Simulation summary

Formula  Space group  Functional  Remark  TO phonon at Γ [cm⁻¹]  experimental value
rock-salt SrSe  Fm-3m  B3LYP  -  124  zone-centre TO phonon 141 cm⁻¹
double perovskite cesium sodium iron chloride  -  BLYP  the highest polar mode's  199  -